DFT results

When Ag3NSeO3 (R3c, #161) is calculated with DFT (r2SCAN), the net magnetic moment μ is 0.0 Bohr magnetons per atom.
We ran DFT (r2SCAN) on FrCs2AgAt4 (Cm, #8) and found that its net magnetic moment μ is 0.0 Bohr magnetons per atom.
We ran DFT (r2SCAN) on LiMnCrSe2 (P-4m2) and found that its net magnetic moment μ is 0.0 Bohr magnetons per atom.
We ran DFT (r2SCAN) on Fe2HfO4 (I41/a) and found that its net magnetic moment μ is 0.0 Bohr magnetons per atom.
When Ba3FeO4 (P63/m) is calculated with r²SCAN+U, the net magnetic moment μ is 0.5 Bohr magnetons per atom.
When BaCa4S5 (barium calcium sulfide) (C2/m, #12) is calculated with r²SCANh, the net magnetic moment μ is 0.0 Bohr magnetons per atom.
When BaAl2O(BO3)2 (R32, #155) is calculated with hybrid DFT (HSE06), the net magnetic moment μ is 0.0 Bohr magnetons per atom.
When the Zr-Co-Be compound ZrCo3Be2 (P6/mmm, #191) is calculated with DFT-PBE, the net magnetic moment μ is 0.2 Bohr magnetons per atom.